## Co1 Ge2 Ni3 Si2 (Pm, monoclinic), -2.25% (001) biaxial strain, out-of-plane dimension fixed
LDA results
average DOS within approximately ±0.2 eV of the Fermi level: 0.295 states/eV per atom

## Sn4ZnTe5 (tin zinc telluride) (I4/mmm, tetragonal)
r²SCAN results
average DOS within approximately ±0.2 eV of the Fermi level: 0.075 states/eV per atom

## HfMoN2 (hafnium molybdenum nitride) (P-6m2, hexagonal)
r2SCAN+SOC results
average DOS within approximately ±0.2 eV of the Fermi level: 0.582 states/eV per atom
mean Fermi velocity ⟨vF⟩: 2.721 10⁵ m/s

## C15 HfW2 (Fd-3m, cubic)
r²SCAN results
average DOS within approximately ±0.2 eV of the Fermi level: 0.392 states/eV per atom

## TiCoCu2 (Pmmm)
SCAN results
remark: doubtful
average DOS within approximately ±0.2 eV of the Fermi level: 0.611 states/eV per atom
mean Fermi velocity ⟨vF⟩: 3.335 10⁵ m/s
spin polarization around the Fermi energy: -32.79 %
largest atomic spin magnetic moment: 1.540 μB

## intermetallic PdInSn2 (P-3m1, trigonal)
revPBE results
average DOS within approximately ±0.2 eV of the Fermi level: 0.403 states/eV per atom
mean Fermi velocity ⟨vF⟩: 7.397 10⁵ m/s

## intermetallic ScFeRh (Imma, orthorhombic)
GGA-PBE results
average DOS within approximately ±0.2 eV of the Fermi level: 0.834 states/eV per atom
spin polarization around the Fermi energy: 3.43 %
largest atomic spin magnetic moment: 2.196 μB

## TiTaN2 (titanium tantalum nitride) (P-6m2, hexagonal), at 2 gigapascals
r²SCAN results
average DOS within approximately ±0.2 eV of the Fermi level: 0.430 states/eV per atom
mean Fermi velocity ⟨vF⟩: 3.881 10⁵ m/s

## As1 In1 Nb2 S4 (P-3m1, trigonal)
GGA-PBE results
remark: doubtful
average DOS within approximately ±0.2 eV of the Fermi level: 0.382 states/eV per atom

## Cd1 Se1 Sn1 Te1 (P4/mmm, tetragonal), constrained to the SnGeSeTe lattice
GGA-PBEsol results
average DOS within approximately ±0.2 eV of the Fermi level: 0.228 states/eV per atom
mean Fermi velocity ⟨vF⟩: 6.874 10⁵ m/s

## TiW (Pm-3m), -1.2% uniaxial strain along [111]
RPBE results
average DOS within approximately ±0.2 eV of the Fermi level: 1.718 states/eV per atom
mean Fermi velocity ⟨vF⟩: 4.334 10⁵ m/s
ΔE vs. the undeformed cell: 1.203 meV/atom
stress along the uniaxial loading direction (positive for tension): -1.718 GPa

## SnBeSe2 (tin beryllium selenide) (R-3m, rhombohedral)
GGA-PBEsol results
average DOS within approximately ±0.2 eV of the Fermi level: 0.188 states/eV per atom
mean Fermi velocity ⟨vF⟩: 5.440 10⁵ m/s

## Heusler MnCo2Sb (Fm-3m)
GGA-PBEsol results
remark: doubtful
average DOS within approximately ±0.2 eV of the Fermi level: 0.527 states/eV per atom
spin polarization around the Fermi energy: -15.09 %

## TiSnSe4 (titanium tin selenide) (P2/m, monoclinic)
PBE+D3(BJ) results
average DOS within approximately ±0.2 eV of the Fermi level: 0.290 states/eV per atom

## Heusler LiAg2In
GGA-PBE results
average DOS within approximately ±0.2 eV of the Fermi level: 0.285 states/eV per atom
mean Fermi velocity ⟨vF⟩: 12.24 10⁵ m/s
G_Hill: 17.78 GPa
E_VRH: 48.63 GPa
stiffness matrix element C11: 68.20 GPa
stiffness matrix element C12: 57.53 GPa

## intermetallic Au2PdIn (P4/mmm, tetragonal), (001)-plane biaxial strain: -2%
rSCAN results
average DOS within approximately ±0.2 eV of the Fermi level: 0.382 states/eV per atom
mean Fermi velocity ⟨vF⟩: 7.885 10⁵ m/s